[HISS] C₄H₈N₂S₂ [C2/c], P = 4 GPa: calculated band-gap energy = 5.26 eV
[AM05] Pb₃SnCd₂Te₆ [P3m1]: formation energy from the elements = -0.33 eV per atom
[r2SCAN] Cr4GeC2As [P-6m2]: formation energy from the elements = -0.06 eV per atom
[PET-OMat-S (machine-learned potential)] Pb₂HgZnSe₄ [Pm]: formation energy from the elements = -0.42 eV per atom